Simulation summary

formula & symmetry & case & method & hole mass (harmonic mean over directions) [m_e] & energy relative to the unstrained cell [meV/atom] & mean in-plane stress, positive in tension [GPa] \\
\hline
SnGeO$_4$ & Cmmm & (100) biaxial strain, ε$_∥$ = +2.4%, ε$_⊥$ = 0 & r²SCAN & 1.470 & 20.11 & 12.45 \\